## aqueous-phase scission of the Si-O linkage by HF<sub>2</sub>⁻ in the Si(CH<sub>3</sub>)(OH)<sub>2</sub>-OSiH<sub>3</sub> cluster representing an organosilicate low-κ dielectric, with 4 extra explicit water molecules and 1 M etchant, via an associative route
ωB97M-V/C-PCM//B3LYP-D4 results
remark: this method missed its lab check; the change with temperature is unreliable
common logarithm of the transition-state theory (TST) rate per bond per second in 1 molar etchant at 80 °C: 2.7